DFT results

1. chromic iodide, atomically thin sheet: LDA largest spin moment on one atom 2.820 μB
2. Y3Sc2In3N8 (Cm): LDA hole mass (harmonic mean over directions) 0.523 m_e
3. zinc monoselenide, biaxially strained by +3.6% in the (001) plane, cell otherwise fixed: rev-vdW-DF2 hole mass (harmonic mean over directions) 0.182 m_e [measured: unstrained ZnSe (zincblende, F-43m): hole mass = 0.6 m_e (300 K)]
4. elemental sulfur (P3121, no. 152): PBEsol0 calculated smallest direct gap 3.834 eV